Simulation summary

wurtz-kesterite Ag2ZnSiS4, +1.5% axial strain in the [010] direction by HSE06 -> theoretical band gap 2.96 eV; vs measured: unstrained Ag2ZnSiS4 (Pc): optical gap = 3.28 eV
La3Te4 (space group I-43d), -2% uniaxial strain along [110] by HSE06 -> theoretical band gap 0.00 eV